DFT results

(cyclopentadienyl)tris(dimethylamido)hafnium adsorbed on a full inhibitor layer of aniline (bound by aniline → C6H6N* + ½ H2; 1.9 per nm²) on bare ruthenium(0001) (1.57 nm² periodic slab, gas held at 10 Pa) was studied in transition-state theory on optB88-vdW//r2SCAN+rVV10 (remark: not checked against measurements; with estimated vibrations), where its log10 of the equilibrium fractional coverage by the intact molecule, ignoring reactions (250 °C) equals -4.2.

Tetrakis(dimethylamido)zirconium adsorbed on amorphous HfO2 with 6.7 OH per nm² (1.19 nm² cell, gas at 10 Pa) was studied in transition-state theory on ωB97M-V//r2SCAN+rVV10 (remark: not checked against measurements; one patch of a glass that a learned potential made), where its log10 of the equilibrium fractional coverage by the intact molecule, ignoring reactions (250 °C) equals -6.9.

Within transition-state theory on rev-vdW-DF2//r2SCAN+rVV10, tetrakis(ethylmethylamido)hafnium adsorbed on a full inhibitor layer of acetylacetone (enol) (bound by Hacac + NH2* → C5H7O2* + NH3; 3.4 per nm²), less one molecule per cell, on amorphous Si$_3$N$_4$ film surface with NH$_2$ and NH site densities of 4.3 and 4.3 nm⁻², respectively (1.16 nm² periodic slab, gas held at 10 Pa) (remark: not checked against measurements; crowded by its periodic images; one patch of a glass that a learned potential made; the slab has a lower form; with estimated vibrations) is found to have a log10 of the equilibrium fractional coverage by the intact molecule, ignoring reactions (250 °C) of -8.7.

Mo(CO)6 adsorbed on a full inhibitor layer of butylamine (bound by BuNH2 → C4H10N* + ½ H2; 5.9 per nm²) on bare molybdenum(110) (1.54 nm² periodic slab, gas held at 10 Pa) was studied in transition-state theory on rev-vdW-DF2//r2SCAN+rVV10 (remark: not checked against measurements; with estimated vibrations), where its log10 of the equilibrium fractional coverage by the intact molecule, ignoring reactions (250 °C) equals -10.4.

Within transition-state theory on rev-vdW-DF2//r2SCAN+rVV10, H2 adsorbed on amorphous SiO2 with 4.1 OH per nm², carrying the product of O-H* + RuCpEt(CO)2 → O-Ru(C5H5)(CO)2* + C2H6 (1.45 nm² cell, gas at 10 Pa) (remark: not checked against measurements; one patch of a glass that a learned potential made; the precursor's own reaction is doubtful; the slab has a lower form) is found to have a log10 of the equilibrium fractional coverage by the intact molecule, ignoring reactions (250 °C) of -8.1.

Isopropoxodimethylaluminium adsorbed on a full inhibitor layer of acetylacetone (enol) (bound by Hacac → C5H7O2* + ½ H2; 2.7 per nm²) on bare tungsten(110) (1.48 nm² periodic slab, gas held at 10 Pa) was studied in transition-state theory on optB88-vdW//r2SCAN+rVV10 (remark: not checked against measurements; with estimated vibrations), where its log10 of the equilibrium fractional coverage by the intact molecule, ignoring reactions (250 °C) equals -7.6.

Bis(ethylcyclopentadienyl)ruthenium adsorbed on a full inhibitor layer of aniline (bound by aniline + OH* → C6H6N* + H2O; 4.5 per nm²), less one molecule per cell, on amorphous Al2O3 with 7.2 OH per nm² (1.11 nm² cell, gas at 10 Pa) was studied in transition-state theory on ωB97M-V//r2SCAN+rVV10 (remark: not checked against measurements; crowded by its periodic images; one patch of a glass that a learned potential made; the slab has a lower form; with estimated vibrations), where its log10 of the equilibrium fractional coverage by the intact molecule, ignoring reactions (250 °C) equals -7.1.

H2 adsorbed on a full inhibitor layer of 3-hexyne (bound by hexyne + H* → C6H11*; 2.7 per nm²) on amorphous TiO2 with 4.1 OH per nm² (1.46 nm² cell, gas at 10 Pa) was studied in transition-state theory on rev-vdW-DF2//r2SCAN+rVV10 (remark: r2SCAN+rVV10 missed its lab check on layers' densities and losses; one patch of a glass that a learned potential made), where its log10 of the equilibrium fractional coverage by the intact molecule, ignoring reactions (250 °C) equals -7.7.

Pinacolborane adsorbed on bare copper(111) (0.88 nm² periodic slab, gas held at 10 Pa) was studied in transition-state theory on r2SCAN+rVV10, where its log10 of the equilibrium fractional coverage by the intact molecule, ignoring reactions (250 °C) equals -6.0.

Within transition-state theory on rev-vdW-DF2//r2SCAN+rVV10, tricarbonyl(2,3-dimethylbutadiene)ruthenium adsorbed on a full inhibitor layer of butylphosphonic acid (bound by BuPO3H2 → PC4H10O3* + ½ H2; 5.6 per nm²), less one molecule per cell, on bare TiN(100) surface (1.78 nm² periodic slab, gas held at 10 Pa) (remark: not checked against measurements; its electronic state is in doubt; with estimated vibrations) is found to have a log10 of the equilibrium fractional coverage by the intact molecule, ignoring reactions (250 °C) of -10.9.